HSE12+SOC gives a (110) slab of TaTi2Ge [#123] (thickness t = 7.0 Å) a calculated energy band gap of 0.00 eV.
r2SCAN meta-GGA gives the (110) surface of Si2C [I41/amd] (5.7 Å film) a calculated energy band gap of 0.00 eV.
HSE06 hybrid DFT predicts that NiNb2S4 [#2] has a calculated energy band gap of 0.00 eV.
vdW-DF-cx gives Pb3STeSe [C2/m] a calculated energy band gap of 0.35 eV.
HISS gives a (10-10) slab of CuScGe [#189] (thickness t = 22.3 Å) a calculated energy band gap of 0.00 eV.
HSE06 hybrid DFT gives a (100) slab of Ni4Pt3Co2 [#12] (thickness t = 10.4 Å) a calculated energy band gap of 0.00 eV.
HISS gives the (001) surface of CaCO3 [P-1] (6.2 Å film) a calculated energy band gap of 6.93 eV.
HSE06 hybrid DFT gives a slab cut parallel to the (100) plane of SnRuCa (about 9 Å thick, orientation given in the ordered crystal's axes, with strontium in place of the outermost calcium) a calculated energy band gap of 0.00 eV.